According to HSE06, 2H-AgGaO2 (P63/mmc) has a calculated band gap of 2.06 eV. As measured, AgGaO2 (β, cristobalite type) has a band gap of 2.18 eV.

According to r2SCAN, Ho2MnOs3 (R-3m, rhombohedral) (remark: 4f levels left out) has a calculated band gap of 0.00 eV.

According to r2SCAN, Tm5URu6 (Immm, orthorhombic) (remark: 4f moments left out) has a magnetic moment of 0.00 μB/atom.

At the r2SCAN+rVV10 level, trilithium borate (P21/c, monoclinic) shows a density of 2.22 g/cm³, an energy above competing phases of -75 meV/atom and a cohesive energy of 5.24 eV/atom.